DD-PBE0 on HSE06 geometries gives a nearest-neighbor Se_{As}–V_{Ga} pair in cubic GaAs (charge -1, spin 1/2, about Cs symmetry, nucleus: As with 4 Ga at 2.45 to 2.47 Å, 4.15 Å from the atom with the most spin, mean of 2 alike) (remark: probably depends on the cell's size; the isotropic part lacks core polarization) a Fermi contact hyperfine constant of ⁷⁵As of 7.22 MHz and an axial hyperfine interaction parameter b for ⁷⁵As (where A∥ = a + 2b) of 10.2 MHz.